We ran r²SCAN+rVV10 on triclinic C26H6F4N4S4 [P-1, no. 2] and found that its number of electrons in occupied 2p states per C atom is 2.5, its normalized first moment of the occupied C 2p projected density of states about the VBM is -5.58 eV, its number of electrons in occupied 1s states per H atom is 0.7, its normalized first moment of the occupied H 1s projected density of states about the VBM is -6.68 eV, its number of electrons in occupied 2p states per N atom is 3.5 and its normalized first moment of the occupied N 2p projected density of states about the VBM is -3.96 eV.
When D022 Ni3V [I4/mmm, no. 139] is calculated with r2SCAN, the number of electrons in occupied 3d states per V atom is 3.9, the occupied V 3d band center relative to the Fermi level is -2.68 eV, the number of electrons in occupied 3d states per Ni atom is 8.8 and the occupied Ni 3d band center relative to the Fermi level is -2.31 eV.
When tetragonal CrMo4W [P4/mmm, no. 123] is calculated with r2SCAN, the number of electrons in occupied 5d states per W atom is 4.8, the occupied W 5d band center relative to the Fermi level is -3.15 eV, the number of electrons in occupied 4d states per Mo atom is 5.2, the occupied Mo 4d band center relative to the Fermi level is -2.96 eV, the number of electrons in occupied 3d states per Cr atom is 5.1 and the occupied Cr 3d band center relative to the Fermi level is -2.25 eV.
We ran r2SCAN on monoclinic PdCuRbS5 [P2_1/m, no. 11] and found that its number of electrons in occupied 3p states per S atom is 4.4 and its normalized first moment of the occupied S 3p projected density of states about the VBM is -3.95 eV.
We ran r2SCAN on monoclinic NH5GaBP2O9 [P2_1/c, no. 14] and found that its number of electrons in occupied 2p states per N atom is 4.2, its normalized first moment of the occupied N 2p projected density of states about the VBM is -6.84 eV, its number of electrons in occupied 1s states per H atom is 0.4, its normalized first moment of the occupied H 1s projected density of states about the VBM is -6.93 eV, its number of electrons in occupied 4s states per Ga atom is 0.5 and its normalized first moment of the occupied Ga 4s projected density of states about the VBM is -7.30 eV.
When tetragonal Bi2Sc2Ca2P [I4/mmm, no. 139] is calculated with r²SCAN+rVV10, the number of electrons in occupied 3d states per Sc atom is 1.9, the occupied Sc 3d band center relative to the Fermi level is -2.81 eV, the number of electrons in occupied 6s states per Bi atom is 1.8, the occupied Bi 6s band center relative to the Fermi level is -11.35 eV, the number of electrons in occupied 6p states per Bi atom is 4.5 and the occupied Bi 6p band center relative to the Fermi level is -2.85 eV.
We ran r2SCAN on orthorhombic Pd5La2Sb3 [Cmc2_1, no. 36] and found that its number of electrons in occupied 5d states per La atom is 2.1, its occupied La 5d band center relative to the Fermi level is -2.65 eV, its number of electrons in occupied 4f states per La atom is 0.2, its occupied La 4f band center relative to the Fermi level is -1.89 eV, its number of electrons in occupied 4d states per Pd atom is 9.4 and its occupied Pd 4d band center relative to the Fermi level is -3.08 eV.
We ran r2SCAN on monoclinic Cd2SiP4O14 [C2/c, no. 15] and found that its number of electrons in occupied 2p states per O atom is 5.1 and its normalized first moment of the occupied O 2p projected density of states about the VBM is -3.05 eV.
When YBi3Ru4O14 [R-3m] is calculated with r2SCAN, the number of electrons in occupied 4d states per Ru atom is 5.9, the occupied Ru 4d band center relative to the Fermi level is -3.54 eV, the number of electrons in occupied 2p states per O atom is 4.9 and the occupied O 2p band center relative to the Fermi level is -4.63 eV.
When hexagonal AlCu3Ti2 [P6_3/mmc, no. 194] is calculated with r2SCAN, the number of electrons in occupied 3d states per Ti atom is 2.9, the occupied Ti 3d band center relative to the Fermi level is -1.36 eV, the number of electrons in occupied 3d states per Cu atom is 9.7, the occupied Cu 3d band center relative to the Fermi level is -3.38 eV, the number of electrons in occupied 3p states per Al atom is 2.9 and the occupied Al 3p band center relative to the Fermi level is -3.00 eV.
We ran r2SCAN on monoclinic Ni5Co2La4 [P2/m, no. 10] and found that its number of electrons in occupied 3d states per Ni atom is 8.9 and its occupied Ni 3d band center relative to the Fermi level is -1.83 eV.
When monoclinic WIrSe4 [Cm, no. 8] is calculated with r²SCAN+rVV10, the number of electrons in occupied 5d states per Ir atom is 7.6, the normalized first moment of the occupied Ir 5d projected density of states about the VBM is -3.98 eV, the number of electrons in occupied 5d states per W atom is 4.8, the normalized first moment of the occupied W 5d projected density of states about the VBM is -3.63 eV, the number of electrons in occupied 4p states per Se atom is 4.3 and the normalized first moment of the occupied Se 4p projected density of states about the VBM is -4.07 eV.
We ran r2SCAN on tetragonal PtPdNiMo [P4mm, no. 99] and found that its number of electrons in occupied 5d states per Pt atom is 8.9 and its occupied Pt 5d band center relative to the Fermi level is -3.81 eV.
We ran r2SCAN on orthorhombic MnPS [Pmn2_1, no. 31] and found that its number of electrons in occupied 3d states per Mn atom is 5.4, its occupied Mn 3d band center relative to the Fermi level is -3.73 eV, its number of electrons in occupied 3p states per P atom is 3.6, its occupied P 3p band center relative to the Fermi level is -4.05 eV, its number of electrons in occupied 3p states per S atom is 4.6 and its occupied S 3p band center relative to the Fermi level is -4.78 eV.
When orthorhombic GaCoMg [Imma, no. 74] is calculated with r2SCAN, the number of electrons in occupied 3d states per Co atom is 7.9, the occupied Co 3d band center relative to the Fermi level is -2.36 eV, the number of electrons in occupied 4s states per Ga atom is 1.3, the occupied Ga 4s band center relative to the Fermi level is -7.39 eV, the number of electrons in occupied 4p states per Ga atom is 3.0 and the occupied Ga 4p band center relative to the Fermi level is -3.80 eV.
We ran r2SCAN on Y2Bi2O7 [Fd-3m] and found that its number of electrons in occupied 4d states per Y atom is 1.1, its occupied Y 4d band center relative to the Fermi level is -3.99 eV, its number of electrons in occupied 6s states per Bi atom is 1.4, its occupied Bi 6s band center relative to the Fermi level is -9.26 eV, its number of electrons in occupied 6p states per Bi atom is 1.2 and its occupied Bi 6p band center relative to the Fermi level is -5.41 eV.
We ran r2SCAN on hexagonal Ga6Y2La [P6/mmm, no. 191] and found that its number of electrons in occupied 4s states per Ga atom is 1.0, its occupied Ga 4s band center relative to the Fermi level is -7.07 eV, its number of electrons in occupied 4p states per Ga atom is 2.3 and its occupied Ga 4p band center relative to the Fermi level is -2.73 eV.
We ran r2SCAN on monoclinic CeNa3Sb2S6 [C2/m, no. 12] and found that its number of electrons in occupied 3p states per S atom is 4.8 and its normalized first moment of the occupied S 3p projected density of states about the VBM is -3.42 eV.
We ran r2SCAN on orthorhombic RuNbGe [Pnma, no. 62] and found that its number of electrons in occupied 4p states per Ge atom is 2.8 and its occupied Ge 4p band center relative to the Fermi level is -3.98 eV.
When Sr2PdAl4Si3 [P-4m2] is calculated with r2SCAN, the number of electrons in occupied 4d states per Pd atom is 9.4, the occupied Pd 4d band center relative to the Fermi level is -3.66 eV, the number of electrons in occupied 3p states per Al atom is 2.2, the occupied Al 3p band center relative to the Fermi level is -4.11 eV, the number of electrons in occupied 3p states per Si atom is 3.2 and the occupied Si 3p band center relative to the Fermi level is -3.76 eV.
When orthorhombic Al10Co2La [Cmcm, no. 63] is calculated with r2SCAN, the number of electrons in occupied 5d states per La atom is 2.7, the occupied La 5d band center relative to the Fermi level is -3.10 eV, the number of electrons in occupied 4f states per La atom is 0.2, the occupied La 4f band center relative to the Fermi level is -1.85 eV, the number of electrons in occupied 3d states per Co atom is 8.1 and the occupied Co 3d band center relative to the Fermi level is -2.09 eV.
We ran r2SCAN on orthorhombic ordered MgIn2.5Ga0.5 [Cmcm, no. 63] and found that its number of electrons in occupied 5s states per In atom is 1.3, its occupied In 5s band center relative to the Fermi level is -4.84 eV, its number of electrons in occupied 5p states per In atom is 2.0, its occupied In 5p band center relative to the Fermi level is -3.42 eV, its number of electrons in occupied 4s states per Ga atom is 1.4 and its occupied Ga 4s band center relative to the Fermi level is -6.18 eV.
We ran r2SCAN on orthorhombic Fe3GeC [Cmcm, no. 63] and found that its number of electrons in occupied 2p states per C atom is 3.4 and its occupied C 2p band center relative to the Fermi level is -5.83 eV.
We ran r²SCAN+rVV10 on monoclinic Cu2KFr2Cl6 [C2/m, no. 12] and found that its number of electrons in occupied 3p states per K atom is 6.0, its occupied K 3p band center relative to the Fermi level is -12.67 eV, its number of electrons in occupied 3d states per Cu atom is 9.5, its occupied Cu 3d band center relative to the Fermi level is -1.85 eV, its number of electrons in occupied 3p states per Cl atom is 5.7 and its occupied Cl 3p band center relative to the Fermi level is -2.85 eV.
When monoclinic VU2K3Te6 [C2/m, no. 12] is calculated with r²SCAN+rVV10, the number of electrons in occupied 3p states per K atom is 6.0, the normalized first moment of the occupied K 3p projected density of states about the VBM is -14.68 eV, the number of electrons in occupied 6d states per U atom is 2.2, the number of electrons in occupied 5f states per U atom is 3.0, the normalized first moment of the occupied U 5f projected density of states about the VBM is -0.64 eV and the number of electrons in occupied 3d states per V atom is 3.7.
When monoclinic PtY2GeSi [C2/m, no. 12] is calculated with r2SCAN, the number of electrons in occupied 4d states per Y atom is 2.1, the occupied Y 4d band center relative to the Fermi level is -2.63 eV, the number of electrons in occupied 5d states per Pt atom is 8.9, the occupied Pt 5d band center relative to the Fermi level is -4.02 eV, the number of electrons in occupied 4s states per Ge atom is 1.3 and the occupied Ge 4s band center relative to the Fermi level is -8.99 eV.
When Hf3Bi [Cmcm] is calculated with r2SCAN, the number of electrons in occupied 5d states per Hf atom is 3.1, the occupied Hf 5d band center relative to the Fermi level is -1.66 eV, the number of electrons in occupied 6s states per Bi atom is 1.6, the occupied Bi 6s band center relative to the Fermi level is -11.81 eV, the number of electrons in occupied 6p states per Bi atom is 3.5 and the occupied Bi 6p band center relative to the Fermi level is -3.64 eV.
We ran r2SCAN on hexagonal InNiTm [P-62m, no. 189] and found that its number of electrons in occupied 5d states per Tm atom is 2.2, its occupied Tm 5d band center relative to the Fermi level is -2.20 eV, its number of electrons in occupied 3d states per Ni atom is 8.9, its occupied Ni 3d band center relative to the Fermi level is -1.67 eV, its number of electrons in occupied 5s states per In atom is 1.1 and its occupied In 5s band center relative to the Fermi level is -6.01 eV.
We ran r²SCAN+rVV10 on triclinic C11H23Cl2NSi2Ti [P-1, no. 2] and found that its number of electrons in occupied 2p states per N atom is 4.3, its normalized first moment of the occupied N 2p projected density of states about the VBM is -2.91 eV, its number of electrons in occupied 1s states per H atom is 0.7, its normalized first moment of the occupied H 1s projected density of states about the VBM is -5.46 eV, its number of electrons in occupied 3d states per Ti atom is 2.2 and its normalized first moment of the occupied Ti 3d projected density of states about the VBM is -2.39 eV.
When cubic CuIrRhTi [F-43m, no. 216] is calculated with r2SCAN, the number of electrons in occupied 3d states per Cu atom is 9.7 and the occupied Cu 3d band center relative to the Fermi level is -2.29 eV.
When monoclinic Al3Ni2La2 [C2/m, no. 12] is calculated with r2SCAN, the number of electrons in occupied 3p states per Al atom is 2.3 and the occupied Al 3p band center relative to the Fermi level is -2.82 eV.
When monoclinic Fe4Sb3 [C2/m, no. 12] is calculated with r2SCAN, the number of electrons in occupied 3d states per Fe atom is 6.8, the occupied Fe 3d band center relative to the Fermi level is -2.78 eV, the number of electrons in occupied 5s states per Sb atom is 1.7, the occupied Sb 5s band center relative to the Fermi level is -9.86 eV, the number of electrons in occupied 5p states per Sb atom is 3.7 and the occupied Sb 5p band center relative to the Fermi level is -3.73 eV.